## trimolybdenum silicide (Mo3Si) in Pm-3n, no. 223, migration of the B interstitial, highest-energy TS for 3D migration, B coordination: 1 Si + 4 Mo
DFT-r2SCAN results
vibrational energy ħω of B in the fixed host (lower of two modes across the path): 59 meV
vibrational energy ħω of B in the fixed host (higher of two modes across the path): 99 meV

## molybdenum phosphide (MoP) in P-6m2, no. 187, migration of the B interstitial, highest-energy TS for 3D migration, B coordination: 2 P + 2 Mo
DFT-r2SCAN results
vibrational energy ħω of B in the fixed host (lower of two modes across the path): 95 meV
vibrational energy ħω of B in the fixed host (higher of two modes across the path): 120 meV